Q: What does r2SCAN give for the (101) surface of MgPd5Al4 in P4/mmm (8.9 Å film)?
A: The workfunction is 4.14 eV.

Task: estimate the optB86b-vdW result for La2Ir5B4 in Fmmm.
Answer: DOS near E_F (about ±0.4 eV) 0.279 states/eV per atom

Task: estimate the PBEsol result for the (101) face of WGe2 (tungsten germanide) in No. 139 (15.3 Å thick film).
Answer: surface energy 1.69 J/m²

Task: estimate the PBEsol result for Y3ScAl4 in P4/mmm.
Answer: volume per atom 21.7 A^3/atom

Task: estimate the SevenNet-0 (machine-learned potential) result for Zr8NO2 in No. 164.
Answer: frequency of the lowest Γ-point optical mode (negative values denote imaginary frequencies) 37.64 1/cm

Task: estimate the HSE06 result for the (110) surface of NbCo2Ga in Fm-3m (6.2 Å film) (remark: doubtful).
Answer: largest local magnetic moment (spin contribution) 1.724 Bohr magnetons

Task: estimate the optB86b-vdW result for the (110) face of Ti2TaFe intermetallic in No. 123 (12.6 Å thick film) (remark: doubtful: it includes the strain energy of another functional's geometry).
Answer: surface energy 2.41 J/m²

Task: estimate the r2SCAN result for a neutral vacant Sb site (6-fold site) in Ba2HgSb2 (barium mercury antimonide) in No. 36 (30-site supercell).
Answer: max. displacement of host atoms 0.543 Å

Q: What does HSE06 give for the (111) face of RhIn2 intermetallic in No. 225 (7.2 Å thick film) (remark: doubtful: it includes the strain energy of another functional's geometry)?
A: The surface energy is 0.93 J/m².

Task: estimate the r2SCAN result for the (010) face of FeBi2F8 (iron bismuth fluoride) in No. 12 (3.7 Å thick film).
Answer: net magnetization 0.36 μB per atom

Task: estimate the PBEsol result for Zr substituting for Sc (10-fold site) in Sc2PdZn5 in P21/m (1 in 8).
Answer: substitution energy E_sub 0.32 eV

Task: estimate the PET-OMat-S+D3(BJ) (machine-learned potential) result for Cl at the Se position (site 1 of 3) in Ga8Se3S5 in No. 1 (1 in every 6 substituted).
Answer: substitution energy E_sub -0.19 eV

Task: estimate the SevenNet-0 (machine-learned potential) result for YGeBi in No. 63.
Answer: frequency of the lowest Γ-point optical mode (negative values denote imaginary frequencies) 23.04 1/cm

Q: What does r2SCAN50+SOC give for CsTlCdTiO4 in No. 82?
A: The median photon energy of the optical transitions is 10.89 eV.

Q: What does LDA give for the (010) surface of Hg3SeTe2 in Imm2 (13.6 Å film) (remark: doubtful: the gap is so narrow that the bands may be crossed or inverted)?
A: The calculated VBM–CBM gap is 0.14 eV.

Q: What does HSE06 give for the (100) face of Ag5Sn intermetallic in No. 65 (4.2 Å thick film) (remark: doubtful: it includes the strain energy of another functional's geometry)?
A: The surface energy is 0.78 J/m².

Task: estimate the r2SCAN result for RuIr5 intermetallic in No. 65.
Answer: DOS near E_F (about ±0.2 eV) 0.833 states/eV per atom

Task: estimate the r2SCAN result for Ta at the Ti position in Ti2Ni2Ag intermetallic in No. 127 (1 in every 12 substituted).
Answer: substitution energy E_sub 0.65 eV

Q: What does PBEsol+D3(BJ)+SOC give for the (100) face of Ti2Ga5 intermetallic in No. 127 (18.1 Å thick film) (remark: doubtful: it includes the strain energy of another functional's geometry)?
A: The surface energy is 2.34 J/m².

Q: What does HSE06 give for Ca at the Mg position (site 4 of 4) in Mg7ZnO8 (magnesium zinc oxide) in No. 123 (1 in every 28 substituted)?
A: The calculated largest energy gap near the Fermi level is 4.893 eV and the calculated HOMO-LUMO gap is 4.893 eV.

Q: What does r2SCAN give for a neutral Cd vacancy (site 2 of 3) in Mg3Cd3Se4Te2 in P1 (24-atom cell) (remark: doubtful: the moment doesn't fit the electron count, so bands are partly filled on this k-mesh)?
A: The calculated largest energy gap near the Fermi level is 1.840 eV and the calculated HOMO-LUMO gap is 0.000 eV.

Q: What does r2SCAN+rVV10 give for the (010) CoPTe surface in No. 14 (5.8 Å thick film)?
A: The calculated VBM–CBM gap is 0.23 eV.

Task: estimate the LDA result for In at the Mg position (next to 2 Ag, 6 Au and 6 Mg) in Mg3Au2Ag2 intermetallic in No. 12 (1 in every 12 substituted) (remark: doubtful: it includes the strain energy of another functional's geometry).
Answer: substitution energy E_sub 0.63 eV

Task: estimate the HSE06+D3 result for a nanosheet of Hf2ZrS2Se4 in No. 12 (2-layer-thick film).
Answer: E_vac − E_CBM 4.95 eV